Computed values

When an O vacancy with added H near the interface of amorphous SiO2 on amorphous InGaZnO4 (model 2) (6.4 Å into the amorphous InGaZnO4 from interface 2) is calculated with HISS (remark: one site in one model; one charge is only metastable; the glass itself may hold the carrier; the passivant doesn't stay bonded at the defect; includes a wider rearrangement of the stack; the same calculation in HSE06 missed its lab check), the E_t − E_v (+3/+1), a-InGaZnO4 is 3.73 eV.